DFT results

We ran r²SCAN on diffusion of the interstitial H along the Σ5 (210)[001] symmetric tilt grain boundary in CsCl-type NiAl (remark: not checked against measurements) and found that its energy barrier to migration along [001] is 0.41 eV, its energy barrier to migration along [1-20] is 0.91 eV, its lowest activation energy for migration along the boundary minus that in the bulk is -0.14 eV and its migration barrier in the easiest direction minus the bulk's, plus the segregation energy is -0.83 eV.
When Ca migration by the interstitial mechanism in 4H-SiC (P63mc) (path: the lowest for long-range travel within one plane, charge +2) is calculated with r²SCAN (remark: not checked against measurements), the E_mig is 2.77 eV.
When Cu interstitial migration in MoSi2 (moly disilicide) (#139) is calculated with r²SCAN (remark: not checked against measurements), the E_m in the (001) plane is 3.39 eV and the upper bound on the migration barrier for three-dimensional diffusion is 3.86 eV.
When diffusion of the Al interstitial or interstitialcy along the Σ13 (510)[001] symmetric tilt grain boundary in diamond-cubic Si (charge state q = +1) is calculated with HSE (remark: not checked against measurements; no finite-size charge correction), the energy barrier to migration along [001] is 1.57 eV and the energy barrier to migration along [1-50] is 1.46 eV.